DFT results

When amorphous Ta52Al48 oxide is calculated with r2SCAN+rVV10 (remark: a learned potential made the glass; this method failed its lab check; its conductivities tend to be low), the Allen-Feldman thermal conductivity (100 K) is 0.344 W/(m K), the Allen-Feldman thermal conductivity (150 K) is 0.496 W/(m K), the Allen-Feldman thermal conductivity (200 K) is 0.611 W/(m K), the Allen-Feldman thermal conductivity (250 K) is 0.698 W/(m K), the Allen-Feldman thermal conductivity (400 K) is 0.850 W/(m K) and the Allen-Feldman thermal conductivity (500 K) is 0.901 W/(m K).
We ran r2SCAN+rVV10 on SiBOxNy glass (Si:B = 92:8, O:N = 8:92) (remark: a learned potential made the glass; this method failed its lab check; its conductivities tend to be low) and found that its Allen-Feldman thermal conductivity (100 K) is 0.500 W/(m K), its Allen-Feldman thermal conductivity (150 K) is 0.827 W/(m K), its Allen-Feldman thermal conductivity (200 K) is 1.08 W/(m K), its Allen-Feldman thermal conductivity (250 K) is 1.28 W/(m K), its Allen-Feldman thermal conductivity (400 K) is 1.63 W/(m K) and its Allen-Feldman thermal conductivity (500 K) is 1.75 W/(m K).
When C–H glass (95 at.% C and 5 at.% H, ρ = 2.440 g/cm³) is calculated with r2SCAN+rVV10 (remark: a learned potential made the glass; this method failed its lab check; its conductivities tend to be low), the Allen-Feldman thermal conductivity (100 K) is 0.472 W/(m K), the Allen-Feldman thermal conductivity (150 K) is 0.869 W/(m K), the Allen-Feldman thermal conductivity (200 K) is 1.26 W/(m K), the Allen-Feldman thermal conductivity (250 K) is 1.62 W/(m K), the Allen-Feldman thermal conductivity (400 K) is 2.39 W/(m K) and the Allen-Feldman thermal conductivity (500 K) is 2.71 W/(m K).
When Ga28Sb12Se60 glass is calculated with r2SCAN+rVV10 (remark: a learned potential made the glass; this method failed its lab check; its conductivities tend to be low), the Allen-Feldman thermal conductivity (600 K) is 0.194 W/(m K).
When Si–C–N–H glass (43 at.% Si, 21 at.% C, 27 at.% N and 9 at.% H, ρ = 2.429 g/cm³) is calculated with r2SCAN+rVV10 (remark: a learned potential made the glass; this method failed its lab check; its conductivities tend to be low), the Allen-Feldman thermal conductivity (100 K) is 0.430 W/(m K), the Allen-Feldman thermal conductivity (150 K) is 0.673 W/(m K), the Allen-Feldman thermal conductivity (200 K) is 0.854 W/(m K), the Allen-Feldman thermal conductivity (250 K) is 0.986 W/(m K), the Allen-Feldman thermal conductivity (400 K) is 1.21 W/(m K) and the Allen-Feldman thermal conductivity (500 K) is 1.28 W/(m K).
We ran r2SCAN+rVV10 on Sn0.78Ge0.22O2 glass (remark: a learned potential made the glass; this method failed its lab check; its conductivities tend to be low) and found that its Allen-Feldman thermal conductivity (600 K) is 0.869 W/(m K).
We ran r2SCAN+rVV10 on AlHfZrYOxNy glass (Al:Hf:Zr:Y = 63:15:15:7, O:N = 60:40) (remark: a learned potential made the glass; this method failed its lab check; its conductivities tend to be low) and found that its Allen-Feldman thermal conductivity (600 K) is 1.18 W/(m K).
When amorphous C84H16 at 2.665 g/cm³ is calculated with r2SCAN+rVV10 (remark: a learned potential made the glass; the glass is under strong stress; this method failed its lab check; its conductivities tend to be low), the Allen-Feldman thermal conductivity (600 K) is 2.80 W/(m K).